formula	case	method	remark	ionization energy from the bulk VBM at the surface with the higher vacuum level [eV]	IP (bulk VBM, lower-vacuum-level side) [eV]
free-standing HfO2 slab (parent phase: tetragonal P42/nmc, orientation: (112), cation layers: 8)	indexed on a 3.6 × 3.6 × 5.2 Å cell, with 1 H2O taken up on each face per 36 Å² cell	one-shot HSE06 on r2SCAN+rVV10 orbitals and geometries	this method missed its lab check; it may have no barrier to the lower form; sensitive to the arrangement of H; only metastable; the k-mesh can miss a band edge	8.73	8.54